## intermediate 2 of the HF2⁻-induced Si-Si bond cleavage of SiH(SiH3)2-SiH3, a cluster model of silicon, in water, 1 further explicit water, etchant at 1 mol/L, associative path; at this point: with the bond broken and a new group on the center
ωB97M-V/SMD//B3LYP-D4 results
Si-Si Wiberg bond order (bond to the leaving group): 0.05
intrinsic atomic orbital charge on the central Si: 0.67 e
intrinsic atomic orbital charge on the leaving Si: 0.00 e
Si-F Wiberg bond order (new bond): 0.54

## the first transition state in the aqueous cleavage of the Si-Si bond of Si(SiH3)(OH)2-SiH3 (a cluster model of silicon) by F⁻, 2 further explicit waters, etchant at 1 mol/L, associative path; at this point: Si-F forms
ωB97M-V/SMD//B3LYP-D4 results
Si-Si Wiberg bond order (bond to the leaving group): 0.93
intrinsic atomic orbital charge on the central Si: 1.09 e
intrinsic atomic orbital charge on the leaving Si: 0.34 e
Si-F Wiberg bond order (forming bond): 0.15

## first transition state in the aqueous cleavage of the Si-Si bond of SiF-Si at a corner of a ten-atom cage cut from silicon and capped with H, as on a (111) face (a cluster model of silicon) by F⁻ with NH4⁺, 3 further explicit waters, etchant at 1 mol/L, its parts already together, associative path; at this point: Si-F forms
ωB97M-V/SMD//B3LYP-D4 results
Si-Si Wiberg bond order (bond to the leaving group): 0.95
intrinsic atomic orbital charge on the central Si: 0.71 e
intrinsic atomic orbital charge on the leaving Si: 0.19 e
Si-F Wiberg bond order (forming bond): 0.20

## the first intermediate in the aqueous cleavage of the Si-Si bond of Si(OH)3-SiH2SiH3 (a cluster model of silicon) by HF, 3 further explicit waters, etchant at 1 mol/L, associative path; at this point: adduct
ωB97M-V/SMD//B3LYP-D4 results
Si-Si Wiberg bond order (bond to the leaving group): 0.86
intrinsic atomic orbital charge on the central Si: 1.57 e
intrinsic atomic orbital charge on the leaving Si: 0.09 e
Si-F Wiberg bond order (new bond): 0.46

## intermediate in the aqueous cleavage of the Si-Si bond of Si(SiH3)F2-SiH3 (a cluster model of silicon) by OH⁻, 1 further explicit water, etchant at 1 mol/L, associative path; at this point: adduct
ωB97M-V/SMD//B3LYP-D4 results
Si-Si Wiberg bond order (bond to the leaving group): 0.90
intrinsic atomic orbital charge on the central Si: 1.20 e
intrinsic atomic orbital charge on the leaving Si: 0.29 e
Si-O Wiberg bond order (new bond): 0.70

## transition state in the aqueous oxidation of the Si-Si bond of SiH2(SiH3)-SiH3 (a cluster model of silicon) by H2O2, no further explicit waters, etchant at 1 mol/L, one-step oxidation; at this point: 2 Si-O bonds form, Si-Si breaks and O-O breaks
ωB97M-V/SMD//B3LYP-D4 results
Si-Si Wiberg bond order (bond to the leaving group): 0.95
intrinsic atomic orbital charge on the central Si: 0.18 e
intrinsic atomic orbital charge on the leaving Si: 0.49 e
Si-O Wiberg bond order (forming bond): 0.05